Calculations on one impact of a neutral 75 eV Ar atom on monoclinic HfO2(-111) after fluorination to a coverage of 18.3 F/nm² (incident along the normal, aimed at a point 0.1 Å from the middle of the widest gap between the top atoms, on a line that passes 1.73 Å from F 1.0 Å above the top and 1.85 Å from F 0.3 Å above the top, slab at 0 K, at the moment of the greatest force on the projectile) with r2SCAN (remark: not checked against measurements; one trajectory, not a mean) yield a relative potential energy (reference: substrate at rest, projectile far from the surface) of 54.44 eV.
Calculations on one impact of a neutral 25 eV Br atom on restructured bare β-Si3N4(0001) surface (incident along the normal, aimed at a point 0.1 Å from the highest Si atom, on a line that passes 0.10 Å from Si 0.6 Å below the top and 1.66 Å from N at the top, slab at 0 K, at the moment of the greatest force on the projectile) with RPBE on r²SCAN geometries (remark: not checked against measurements; one trajectory, not a mean) yield a relative potential energy (reference: substrate at rest, projectile far from the surface) of 10.34 eV.
Calculations on one impact of a neutral 25 eV Ar atom on α-quartz SiO2(0001) with 9.7 geminal silanols per nm², after 6.3 exchanges per nm² of OH for Cl (incident along the normal, aimed at a point 0.1 Å from the highest Si atom, on a line that passes 1.97 Å from Cl 2.7 Å above the top and 1.32 Å from H 1.7 Å above the top, slab at 0 K, at the moment of the greatest force on the projectile) with RPBE on r²SCAN geometries (remark: not checked against measurements; one trajectory, not a mean) yield a relative potential energy (reference: substrate at rest, projectile far from the surface) of 11.93 eV.
Calculations on one impact of a neutral 50 eV Ar atom on hydroxylated α-Al2O3 (0001) slab with 15.3 bridging OH per square nanometre (normal incidence, impact parameter 1.44 Å to H (0.8 Å above the top) and 0.95 Å to O (at the top), slab at 0 K, at the instant of peak force on the projectile) with HSE06 on r²SCAN geometries (remark: not checked against measurements; one trajectory, not a mean) yield a relative potential energy (reference: substrate at rest, projectile far from the surface) of 12.52 eV.
Calculations on one impact of a neutral 50 eV Ar atom on Br-Si(100)(2×1) with one Si-Br bond on each dimer atom (incident at 30° from the normal, on a line that passes 1.79 Å from Br 2.1 Å above the top and 1.40 Å from Si at the top, slab at 0 K, at the moment of the greatest force on the projectile) with PBEsol on r²SCAN geometries (remark: not checked against measurements; one trajectory, not a mean) yield a relative potential energy (reference: substrate at rest, projectile far from the surface) of 23.80 eV.